ScYAl2O6 [No. 121]
functional: SevenNet-l3i5 (machine-learned potential)
energy of formation: -3.17 eV per atom

Zr2WHfSi4 [No. 6]
functional: DFT-PBE
remark: doubtful: it includes the strain energy of another functional's geometry
energy of formation: -0.64 eV per atom

Ag2Pb [No. 225]
functional: PET-OMat-S (machine-learned potential)
energy of formation: 0.26 eV per atom

Hf3SnO8 [No. 65]
functional: DFT-PBE
energy of formation: -2.88 eV per atom

ordered Si0.5Ge2.5P4 [No. 9]
functional: DFT-r2SCAN
energy of formation: 0.12 eV per atom

TaTi2SnSe8 [P2/m]
functional: PBE+D3(BJ)
energy of formation: -0.80 eV per atom

Ga3Al4P7 [R3m], R3m order with 29% unlike pairs
functional: DFT-PBEsol
energy of formation: -0.50 eV per atom

ordered ZrSSe0.5Te0.5 [No. 156]
functional: r2SCAN+rVV10
remark: doubtful: it includes the strain energy of another functional's geometry
energy of formation: -1.57 eV per atom

HfTaTiN3 [No. 44]
functional: DFT-PBE
remark: doubtful: it includes the strain energy of another functional's geometry
energy of formation: -1.67 eV per atom

ordered Sn0.25Ge0.25Si0.5O2 [No. 44]
functional: AM05
remark: doubtful: it includes the strain energy of another functional's geometry
energy of formation: -1.98 eV per atom

TaNbW2 [F-43m]
functional: DFT-PBE
energy of formation: -0.07 eV per atom

ordered In0.4Ga0.2Al0.4As [No. 44]
functional: DFT-PBEsol
energy of formation: -0.31 eV per atom

Pb2GeSTe2 [P3m1]
functional: PET-MAD-S 1.6 (machine-learned potential)
energy of formation: -0.37 eV per atom

melilite-type Sr2MgGe2O7
functional: PBE+D3(BJ)
remark: doubtful: it includes the strain energy of another functional's geometry
energy of formation: -2.44 eV per atom

GeSb2Te4 [I-4m2]
functional: DFT (LDA)
remark: doubtful: it includes the strain energy of another functional's geometry
energy of formation: 0.01 eV per atom
experiment: GeSb2Te4 (phase not stated): formation enthalpy -92 kJ/mol

GeScGaSe4 [No. 119]
functional: DFT-PBE
energy of formation: -0.70 eV per atom